HSE06 gives threefold vacancy beside Sn in HfO2 at Δμ(O) = −3 eV a thermodynamic trap depth for the first electron of 2.30 eV, a relaxation energy of the first added electron of 1.68 eV, an effective U of -0.621 eV and a binding energy (BE) of 0.417 eV.